Simulation summary

DFT (LDA) predicts that Zn₂Hg₂Se₃Te (space group Pm, No. 6) ([100] axis strained by +2.4%, remaining dimensions unchanged) has a computed bandgap energy of 0.0 eV.

DFT-PBE gives ZnCd₂Se₂Te (space group P3m1, No. 156) a bulk modulus K of 44 GPa.